| formula | functional | remark | result |
|---|---|---|---|
| OH on S's site in free-standing monolayer SnS (puckered) | r²SCAN+rVV10 | - | ground-state charge for electron chemical potential at midgap 1 e |
| Ru on N's site in free-standing monolayer h-BN | HSE06 | - | ground-state charge for electron chemical potential at midgap 0.00 e; most positive thermodynamically stable charge 1 e; most negative stable charge state -1 e |
| substrate-free 1L-GaSe with one adsorbed Sb atom | r²SCAN+rVV10 | - | ground-state charge for electron chemical potential at midgap 0.00 e |
| an adatom of Al on the S face on free-standing monolayer WSSe (Janus 2H) | dielectric-dependent range-separated hybrid r²SCAN | a charge is only barely stable | ground-state charge for electron chemical potential at midgap 1 e; most positive thermodynamically stable charge 1 e; most negative stable charge state -1 e |